crystal & space group & theory & result \\
\hline
NbMnCoIr & #47 & DFT-r2SCAN & nearest neighbours (Mn–Co) 2.65 Å; nearest neighbours (Nb–Ir) 2.65 Å \\
K$_4$MnCl$_6$ & #229 & r²SCAN+U+rVV10 & nearest neighbours (Mn–Cl) 2.56 Å; nearest neighbours (K–Cl) 3.13 Å \\
VMnAl & #156 & DFT-r2SCAN & nearest neighbours (V–Mn) 2.54 Å; nearest neighbours (Mn–Al) 2.61 Å \\
CeMo$_2$Si$_2$C & #123 & DFT-r2SCAN & nearest neighbours (Mo–C) 2.11 Å; nearest neighbours (Si–Si) 2.37 Å; nearest neighbours (Ce–C) 2.68 Å \\
Na$_2$CeCuF$_8$ & #2 & r²SCAN+U & nearest neighbours (Cu–F) 1.87 Å; nearest neighbours (Ce–F) 2.14 Å; nearest neighbours (Na–F) 2.26 Å \\
Mg$_2$Cu$_3$In & #194 & DFT-r2SCAN & nearest neighbours (Cu–Cu) 2.44 Å; nearest neighbours (Cu–In) 2.60 Å; nearest neighbours (Mg–Cu) 2.97 Å \\
ordered ScPtGa$_{0.5}$Al$_{1.5}$ & #8 & DFT-r2SCAN & nearest neighbours (Pt–Al) 2.50 Å; nearest neighbours (Pt–Ga) 2.57 Å; nearest neighbours (Sc–Pt) 2.74 Å \\
Fe3Pt12Zn & P4/mmm & DFT-r2SCAN & nearest neighbours (Fe–Pt) 2.71 Å; nearest neighbours (Pt–Pt) 2.74 Å; nearest neighbours (Pt–Zn) 2.75 Å \\